Computed values

1. GaN, pair made of an indium substitutional on gallium and a zinc substitutional on gallium, charge 0, spin 1/2, about Cs symmetry, nucleus: Ga with 4 N at 1.93 to 1.96 Å, 1.95 Å from the atom with the most spin, mean of 2 alike: r2SCAN on HSE06 geometries e²qQ/h for ⁶⁹Ga 9.75 MHz, net spin within the atom's Voronoi cell -0.003 electrons